First-principles data

| crystal | system | theory | remark | result |
|---|---|---|---|---|
| host In-O bond close to the interface of an amorphous Al2O3 film on amorphous InGaZn4O7 | 2.0 Å into the amorphous InGaZn4O7 from interface 2, total charge 0, reaction: In-O + H2O → In-OH + H-O | HSE06 + transition-state theory with a kT/h prefactor | one path at one site in one model; more than one step, with one saddle converged; not checked against measurements | log10(k_f/s⁻¹) with zero-point energy correction at 125 °C 6.2; log10(k_f/s⁻¹) with zero-point energy correction at 400 °C 9.2; log10 k_−1 (k_−1 in s⁻¹, reverse step, ZPE-corrected) at 125 °C 6.6; log10 k_−1 (k_−1 in s⁻¹, reverse step, ZPE-corrected) at 400 °C 9.4 |
| In-Ga-Zn oxide (amorphous, 3:1:2 metal atomic ratio) | O atom (bonded to 2 In and 1 Ga; 3.39 Å from the defect) at an O vacancy (charge +2; the missing O was bonded to 1 In and 3 Zn; nearest metals Zn at 2.2 Å, In at 2.3 Å, Zn at 2.5 Å, Zn at 2.5 Å and Zn at 3.4 Å) | LAK on r2SCAN geometries | such values missed their lab check; a learned potential made the glass | oxygen-17 quadrupolar coupling C_Q 4.71 MHz |
| H-passivated Si(111) surface with one H per top-layer Si | ordered monolayer of the alkene C4H8 (Si-H* + R-CH=CH2 → Si-CH2CH2R*, R = ethyl), Γ = 3.91 molecules nm⁻², 2/cell | optB88-vdW on rev-vdW-DF2 geometries | not checked against measurements | reaction energy per molecule relative to the uncoated surface and gas-phase molecules (negative = favorable) -1.61 eV |
| gas-phase reaction Ge(NMe2)3(OiPr) → Ge(NMe2)2(OiPr) + NMe2 | - | PBE0-D3(BJ) | not checked against measurements | bond dissociation enthalpy at 298 K 291.4 kJ mol⁻¹; ΔS(298 K, 1 bar) for the reaction 210 J/(mol K) |
| H diffusion into the W(110) surface | most weakly bound H adatom at a coverage of 15.8 atoms/nm² (9 per cell), the rest remaining adsorbed, from its most stable surface site to its most stable subsurface site within 2.15 Å of the surface | rev-vdW-DF2 | not checked against measurements; rough, as the saddle is mainly a motion of other atoms; the saddle leads to a state with another adatom moved | barrier zero-point correction ΔZPE -0.01 eV; pre-exponential factor at 300 °C 9.7e+12 s⁻¹ |
| hydroxylated m-ZrO2(-111), bridging OH coverage 4.5 nm⁻² | reaction O-H* + SiMe3(NMe2) → O-SiMe3* + HNMe2 (SiMe3(NMe2) = (dimethylamino)trimethylsilane), slab cell with a surface area of 1.33 nm² | optB88-vdW//r2SCAN+rVV10 | r2SCAN+rVV10 missed its lab check on barriers | saddle-point energy relative to the isolated reactants -0.36 eV |
| gaseous ZnMe(CH2Ph) | - | PBE0-D3(BJ) | - | molecular dipole 1.00 D; orbital energy of the HOMO -6.15 eV; theoretical HOMO/LUMO gap, ΔE_H-L 5.70 eV; E_ZPVE 402.3 kJ mol⁻¹; standard entropy S° at 298 K 419 J/(mol K); calculated harmonic wavenumber of the strongest IR absorption band 718 cm-1 |
| the reaction CH* → C* + H* on Rh(111) precovered with 4.0 C per nm² | 1.01 nm² cell | RPBE//rev-vdW-DF2 | - | intrinsic activation energy of the surface step, from the adsorbed reactant 1.38 eV; E_a,rev (from separately adsorbed products) 0.57 eV; change in transition-state energy from the clean surface, with both energies relative to the gas 0.53 eV |
| rupture of the Si–N linkage of the Si(OH)2-NH moiety in a ring-shaped silicon nitride model cluster, Si(OH)2NH(SiH2NH)3, by the OH⁻ ion in water | microsolvated by 3 extra waters, 1 mol/L etchant, associative route | r2SCAN-D4/SMD//B3LYP-D4 | this method missed its lab check; ωB97M-V's Si-N barriers are far below those from measured etch rates | free energy of activation ΔG_act (25 °C, max. rise from reactants or any prior minimum) 65.9 kJ mol⁻¹; common logarithm of the transition-state theory (TST) rate per bond per second in 1 molar etchant at 25 °C 1.2 |
| Ge + Hg system (two neutral atoms in free space) | best candidate found for the electronic ground state | scalar-relativistic r2SCAN | - | E_HOMO at R = 0.35 Å -3.58 eV; E_HOMO at R = 0.4 Å -4.90 eV; E_HOMO at R = 0.45 Å -5.46 eV; E_HOMO at R = 0.5 Å -5.33 eV; E_HOMO at R = 0.6 Å -5.43 eV; E_HOMO at R = 0.7 Å -5.80 eV |
| twin boundary parallel to (111) in β-phase Ga2O3 | - | DFT (PBEsol) | not checked against measurements | GBE (grain boundary energy) 0.664 J m-2 |
| amorphous HfO2 with 6.7 OH per nm² | reaction O-H* + Ru(tmm)(CO)3 → O-Ru(CO)3(tmm·H)* (Ru(tmm)(CO)3 = tricarbonyl(trimethylenemethane)ruthenium) at a full inhibitor layer of acetylacetone (enol) (bound by Hacac + OH* → C5H7O2* + H2O; 3.3 per nm²), less one molecule per cell,, 1.19 nm² cell | rev-vdW-DF2//r2SCAN+rVV10 | not checked against measurements; one patch of a glass that a learned potential made | adsorbed-product state energy with respect to the isolated reactants 1.10 eV |
| amorphous InGaZnO4 | O atom (bonded to 1 In, 1 Ga and 1 Zn; 2.52 Å from the defect) at interstitial H (charge +1; as a hydroxyl; nearest metals Zn at 2.3 Å, Zn at 2.3 Å, Zn at 2.5 Å, In at 2.6 Å and Ga at 2.9 Å) | DFT (r2SCAN) | not checked against measurements; a learned potential made the glass; without the cell's charged background, about 0.2 eV higher per unit of positive charge; with the core hole its sign may differ | initial-state contribution to the O 1s binding energy shift from the average over O atoms in the defect-free film -0.03 eV; change in the atom's initial-state O 1s binding energy on introducing the defect 0.14 eV |
| decomposition of surface-bound Si2H6 to surface-bound SiH3SiH2 and H on Ru(0001) with 11.8 coadsorbed Si atoms per nm² | lateral cell area: 1.02 nm² | rev-vdW-DF2 | this method missed its lab check on clean surfaces' barriers; the surface itself rearranges; the layer rearranges into a lower form than its reference; the layer has a lower arrangement that the search missed | E_a,rev (from separately adsorbed products) 1.74 eV |
| Sn-substituted ZrO2 (monoclinic, P21/c) with a Sn cation fraction of 18.8% | fully relaxed, single Zr26Sn6O64 SQS | r2SCAN+rVV10 | - | mean Z* of Sn 4.52 e; mean Z* of Zr 5.27 e; mean Z* of O -2.56 e |
| CuAu-I Ga0.5Al0.5As | substitutional Ge on the Al site (Ge_Al), chemically ordered alloy | DD-RSH-CAM | a lower state may be missing; a charge may not be stable; this method missed its lab check on levels | PL band width W(300 K) for hole capture by the 0 state 0.25 eV |
| bare monoclinic WO3(001) substrate | ordered monolayer of the carboxylic acid C11H5F17O2 (R-COOH → RCOO* + H*, R = 1H,1H,2H,2H-perfluorodecyl, H* on a surface anion), Γ = 3.69 molecules nm⁻², 2/cell | BEEF-vdW on rev-vdW-DF2 geometries | this kind of calculation missed its lab check; such changes were mostly too negative; protons moved, so the layer isn't quite the equation's product | work function change upon coating (vacuum level shift, no band bending) -0.59 eV |
| In-Ga-Zn oxide (amorphous, 5:1:3 metal atomic ratio) | Zn atom (bonded to 4 O at 1.97 to 2.06 Å), melt-quench model no. 3, without defects | HSE06 on r2SCAN geometries | such values missed their lab check; a learned potential made the glass | ⁶⁷Zn C_Q 11.5 MHz |
| appearance of O⁺ from gaseous SiOCl2 under electron impact (co-products: SiCl2 + 2 e⁻) | - | r2SCAN-D4//ωB97X-D3(BJ) | not checked against measurements | thermochemical reaction threshold ΔE(0 K) 19.31 eV |
| GaAs (gallium monoarsenide) | substitutional I on the As site (I_As), q = +2, n_def = 1 × 10²⁰ cm⁻³, no scattering by free carriers | HSE06 (partly with r2SCAN force constants) + T-matrix and Boltzmann transport | the same calculation in r2SCAN missed its lab check on dopants that give free carriers; the defect's scattering is probably a little low | suppression of the phonon thermal conductivity at room temperature 47 %; extra thermal resistivity at room temperature 19 m K/kW |
| Ni_i (within the layer) in free-standing single-layer GaSe | - | dielectric-dependent range-separated hybrid r2SCAN | the defect holds the carrier little better than the perfect sheet does; such values missed their lab check | double acceptor level (2−/1−) above E_v 3.80 eV; double acceptor level (2−/1−) below E_c -0.07 eV; Fermi-level position of the -1/-2 charge-state transition, with the vacuum level as zero -2.99 eV |
| one Ir atom on free-standing monolayer 1T-PtSe2 with one Se vacancy in the upper face | - | HSE06+rVV10 on r2SCAN+rVV10 geometries | the same calculation in r2SCAN+rVV10 missed its lab check; may not be converged | E_TS (through-sheet penetration, free atom = 0) -2.12 eV; saddle-point energy for permeation through the sheet, relative to an adatom on the pristine sheet 1.27 eV |
| Si40C44H60 model of a-SiC:H at 42 at% H | one CH4 molecule, site of lowest insertion energy in one supercell, nearest atom of the unperturbed glass 2.69 Å from its center, tightest contact H–H 2.19 Å, thermal motion neglected | r2SCAN+rVV10 | the glass is a bond-switching model | maximum guest harmonic frequency in the frozen-host approximation 3120 cm-1; 2nd highest guest harmonic frequency in the frozen-host approximation 3120 cm-1; 3rd highest harmonic frequency of the guest (host atoms fixed) 3110 cm-1; 4th highest harmonic frequency of the guest (host atoms fixed) 2990 cm-1; 5th highest harmonic frequency of the guest (host atoms fixed) 1540 cm-1; 6th highest harmonic frequency of the guest (host atoms fixed) 1530 cm-1 |
| gas-phase release of a singly charged chlorine cation from TiOCl2⁺ to form TiOCl | - | ωB97M-V//ωB97X-D3(BJ) | not checked against measurements | ΔE_diss(0 K) 6.28 eV |
| rutile-phase TiO2 containing 2 Al in place of Ti and 1 vacant O site per 8 formula units | most stable configuration found, (100)-oriented film, +1% in-plane biaxial strain, P1 symmetry, axes of the ideal rutile cell, monodomain at 0 K and fixed strain | DFT-LDA | the same calculation in r2SCAN+rVV10 missed its lab check; undoped rutile TiO2 comes out much too soft | lowest principal static dielectric constant 28.6; intermediate principal static dielectric constant 32.5; largest principal static dielectric constant 77.5 |
| interstitial oxygen close to the interface of amorphous Al2O3 with the (001) face of In2O3 in the bixbyite structure | z = 1.9 Å into a-Al2O3 (z = 0 at interface 2), bonding neighbors: q = +2, 2 Al + 1 In, and q = -2, 4 Al | DFT (r2SCAN) | one site in one model; the defect moves or rebonds away from this site; its depth differs with its charge; the same calculation in HSE06 missed its lab check | effective correlation energy U (negative for negative-U behavior), charge state 0 1.21 eV; effective correlation energy U (negative for negative-U behavior), charge state -1 0.19 eV |
| gaseous NbCl2 | name: niobium dichloride | binary-encounter-Bethe (BEB) theory on Hartree-Fock orbitals with an ωB97M-V threshold | not checked against measurements; Hartree-Fock's electronic state may differ from DFT's | electron-impact TICS at 70 eV 11.0 Å²; electron-impact TICS at 100 eV 10.5 Å²; electron-impact TICS at 200 eV 8.17 Å²; electron-impact TICS at 500 eV 4.72 Å²; electron-impact TICS at 1000 eV 2.84 Å² |
| clean Mo(110) | Si atom (bonded to 2 H and 2 Cl, and to 3 Mo of the surface) of intact adsorbed SiH2Cl2, surface coverage 0.89 nm⁻² | r2SCAN on r2SCAN+rVV10 geometries | at best metastable, as a reacted form is lower | ground-state Bader charge of Si 1.63 e; Bader atomic charge q(Si) in the core-hole final state, hole charge counted 0.67 e; ΔN_Bader of the adsorbate (core-hole state minus ground state, overestimates charge transfer) 1.03 |
| In-Ga-Zn oxide (amorphous, 1:1:4 metal atomic ratio) | O atom (bonded to 1 Ga and 3 Zn; 2.84 Å from the defect) at an O vacancy (charge +2; the missing O was bonded to 1 In, 1 Ga and 2 Zn; nearest metals Ga at 2.0 Å, Zn at 2.1 Å, Zn at 2.6 Å, In at 2.7 Å and Zn at 3.2 Å) | DFT (r2SCAN) | not checked against measurements; a learned potential made the glass; includes a lasting rearrangement of the glass; without the cell's charged background, about 0.2 eV higher per unit of positive charge; with the core hole its sign may differ | initial-state contribution to the O 1s binding energy shift from the average over O atoms in the defect-free film 0.07 eV; change in the atom's initial-state O 1s binding energy on introducing the defect 0.03 eV |
| the C54 TiSi2(001) / 4 atomic planes of hcp Ti(0001) / C54 TiSi2(001) junction | listed from the bottom up, matched at 7:19:7 surface cells, strained by up to 1.2%, each crystal's close-packed rows turned from the last one's by 11° then 11°, with a the shortest axis and c the longest | DFT (PBEsol) | the same calculation in r2SCAN missed its lab check; an idealized interface; a lower structure may exist | W_ad of the Ti/upper TiSi2 interface 3.99 J m-2 |
| defect complex of Ge_In and H near the interface of amorphous HfO2 on amorphous In2O3 | d_int = 3.1 Å (in a-In2O3, from interface #1) | hybrid DFT (HSE06) | one site in one model; includes a wider rearrangement of the stack; not checked against measurements | reaction energy for defect passivation using H2 molecules as source or sink of atoms, Fermi level at the middle of the amorphous In2O3 band gap (exothermic negative) -2.26 eV |
| wurtzite AlN with Sc on 45.8% of the cation sites | stress-free, one quasi-random Al26Sc22N48 cell, uniform polarization reversal through the layered hexagonal structure | r2SCAN+rVV10 | - | volume per cation at the transition state 22.92 Å3; c/a ratio at the transition state 1.287; theoretical bandgap (at the transition state) 1.80 eV |